Simulation summary

Tm2Zn17 [R-3m, No. 166]; linear response in r2SCAN; λ: 0.30
Ho2Ga3Si [P6/mmm, No. 191], spin-orbit: if heavy; linear response in r2SCAN; λ: 0.48